{"formula": "Si dangling bond with three C back bonds near the interface of SiO2 on 4H-SiC{0001} polar faces", "case": "0.8 Å into the 4H-SiC from interface 1, the Si face, (0001), of 4H-SiC against SiO2, total charge 0, reaction: Si-H + HF → Si-F + H2", "xc": "r2SCAN+rVV10", "remark": "one path at one site in one model; not checked against measurements", "energy of the initial state with respect to a lone neutral passivated site and a free HF molecule [eV]": -0.57, "transition state (TS) energy with the non-interacting neutral passivated defect and HF gas molecule as the reference [eV]": 0.77, "product-state energy referenced to the isolated neutral passivated defect and gaseous HF [eV]": -1.19, "reaction energy from isolated reactants to isolated products [eV]": -1.15}